crystal	symmetry	functional	net magnetic moment μ [μB per atom]
Rb2Co3Ga13	Cmcm	r2SCAN+rVV10	0.00
barium bismuth titanium oxide (BaBi4Ti4O15)	Cmc2_1	DFT (r2SCAN)	0.00
lithium calcium tin telluride (Li2Ca2Sn2Te5)	P-3m1	r2SCAN+rVV10	0.00
Ag3AlSb2S6	R-3	r2SCAN+rVV10	0.00